Calculated properties

BaSr2CaS4 [P2/m]; PET-OMat-S (machine-learned potential); θD^el: 318.3 K
MoHgInF6 [P312]; mBEEF; directionally averaged hole effective mass (harmonic mean): 2.667 m₀; largest on-site spin moment: 0.886 Bohr magnetons
MoNi [Pmma, orthorhombic], +2.25% shear deformation between [001] and [100]; PET-MAD-S 1.6 (machine-learned potential); strain energy: 2.094 meV/atom; shear stress σs: 2.320 GPa
W2Mo2S7Se [P3m1], +0.75% biaxial strain in the (0001) plane; rVV10; strain energy: 1.672 meV/atom; direction-averaged in-plane stress σip (positive for tension): 1.869 GPa
zinc metagermanate ilmenite; DFT-r2SCAN; softest optical mode frequency at q = 0 (negative if unstable): 132.4 cm-1; ⟨ε∞⟩: 4.009; n_avg (long-wavelength limit, mean over directions): 2.002; double refraction (ne − no): -0.043
LiCo₂IO₆ [R3, rhombohedral]; DFT-HSE06; crystallographic density Dx: 5.923 g/cm³; mean distance to the closest neighbouring atom: 1.935 Å; unit-cell parameter a: 5.130 Å; unit-cell edge length c: 12.83 Å; average distance from the Co site to its 6 nearest neighbors: 1.912 Å
TiNiAl [P6₃/mmc, hexagonal]; DFT-PBEsol; formation energy: -0.5 eV per atom
In4AlGaP2Sb4 [P1]; DFT-HSE06; theoretical energy band gap: 0.8 eV